First-principles data

SnInCu(100) [P4/nmm], 11.2 Å slab by HSE06 => calculated VBM–CBM gap 0.0 eV
Ru5ZrSc4 [P4/mmm] by PET-OMAD-S (machine-learned potential) => bulk modulus B_0 147 GPa
Ag2Ca3(101) [P4/mbm], 11.4 Å slab by MS0 (remark: doubtful: it includes the strain energy of another functional's geometry) => surface energy per unit area 0.7 J/m^2
CaMgY2Au4 [R-3m], Cd substituting for Ca, 1 in 4 by HSE06 => density of states within about 0.4 eV of the Fermi energy 0.434 states/eV per atom
Mn3Co8Si5 [Pm-3m], Re substituting for Mn, 1 in 6 by SevenNet-l3i5 (machine-learned potential) => substitution energy E_sub 1.8 eV
MoWTaSi6(110) [I4mm], 6.8 Å slab by rev-vdW-DF2 (remark: doubtful: it includes the strain energy of another functional's geometry) => surface energy per unit area 2.5 J/m^2
Bi2InSbTe6 [Imm2], (010) surface, 12.7 Å film by r²SCAN (remark: doubtful: the cells may differ in a second way, such as a distortion that only some of them made, so their differences needn't come from the stated change) => vacuum work function 4.4 eV
PdAgPt4Ge2 [Cm] by PET-OMAD-S (machine-learned potential) => cell volume per atom 15 Å^3/atom
InAuAg2(11-20) [P3m1], 4.5 Å slab by r²SCAN => vacuum work function 4.4 eV
TaYN2O [Ima2] by MACE-MPA-0+D3(BJ) (machine-learned potential) => heat of formation -2.1 eV per atom
Sn3Ru2Zr3 [P-62m] by PBEsol => density of states within about 0.4 eV of the Fermi energy 0.468 states/eV per atom
ZnCdTe2 [P3m1] by r²SCAN => cell parameter a 4.461 Å, cell parameter along the c axis 7.391 Å